Simulation summary

| Crystal | Space group | System | Theory | Result |
|---|---|---|---|---|
| Mo2Ta3Nb4 | P-3m1, #164 | in the Nb4W3Mo2 lattice | r2SCAN | lowest zone-center optical phonon frequency (negative if imaginary) 89.11 cm^-1 |
| NbAg4 | I4/m | - | MACE-MPA-0 (machine-learned potential) | formation energy 0.28 eV/atom |